With rev-vdW-DF2, we obtain for a Pb monomer on bare InP(110) (remark: the same calculation in r2SCAN+rVV10 missed its lab check on metal adatoms) an adatom adsorption energy E_ads (gas-phase atom as zero, negative if bound) of -2.674 eV.
Calculations on a Sn adatom on Pd(100) with PBEsol (remark: the same calculation in r2SCAN+rVV10 missed its lab check on metal adatoms) yield an adatom adsorption energy E_ads (gas-phase atom as zero, negative if bound) of -5.774 eV.
Calculations on an adsorbed Sn monomer on TiN(111) with a full NH overlayer that continues the N sublattice with rev-vdW-DF2 (remark: the same calculation in r2SCAN+rVV10 missed its lab check on metal adatoms; an idealized termination) yield an adatom adsorption energy E_ads (gas-phase atom as zero, negative if bound) of -2.551 eV.
With RPBE, we obtain for a single Co adatom on Al(111) with Ti in a quarter of its top layer (remark: the same calculation in r2SCAN+rVV10 missed its lab check on metal adatoms; the adatom is metastable, as it's lower once it enters or rearranges the surface; functionals disagree on its spin; the added element's arrangement is assumed) an adatom adsorption energy E_ads (gas-phase atom as zero, negative if bound) of -3.106 eV.
Calculations on a single Cu adatom on a 1-ML pseudomorphic Cu film on Pt(111) with PBEsol (remark: the same calculation in r2SCAN+rVV10 missed its lab check on metal adatoms; the added element's arrangement is assumed) yield an adatom adsorption energy E_ads (gas-phase atom as zero, negative if bound) of -3.264 eV.
With RPBE, we obtain for an isolated W adatom on Cu(111) whose top layer contains Si at a fraction of 1/4 (remark: the same calculation in r2SCAN+rVV10 missed its lab check on metal adatoms; functionals disagree on its spin; the added element's arrangement is assumed) an adatom adsorption energy E_ads (gas-phase atom as zero, negative if bound) of -3.315 eV.
With r2SCAN+rVV10, we obtain for a B adatom on Ni(100) (remark: not checked against measurements) an adatom adsorption energy E_ads (gas-phase atom as zero, negative if bound) of -7.003 eV.
Calculations on a single Cr adatom on θ-TaN(0001), with a full layer of NH in the places of the next N with RPBE (remark: the same calculation in r2SCAN+rVV10 missed its lab check on metal adatoms; an idealized termination) yield an adatom adsorption energy E_ads (gas-phase atom as zero, negative if bound) of -1.842 eV.
Calculations on a lone B adatom on an octahedrally coordinated (1T) SnS₂ monolayer with rev-vdW-DF2 (remark: not checked against measurements) yield an adatom adsorption energy E_ads (gas-phase atom as zero, negative if bound) of -5.598 eV.
With RPBE, we obtain for a single Co adatom on Mo(110) with Mg in a quarter of its top layer (remark: the same calculation in r2SCAN+rVV10 missed its lab check on metal adatoms; functionals disagree on its spin; the added element's arrangement is assumed) an adatom adsorption energy E_ads (gas-phase atom as zero, negative if bound) of -4.037 eV.